## PbCdZn2Se4 (I-4), (100) surface, 12.2 Å film
DFT-HSE06 results
remark: doubtful: the cells may differ in a second way, such as a distortion that only some of them made, so their differences needn't come from the stated change
conduction band minimum below the vacuum level: 4.09 eV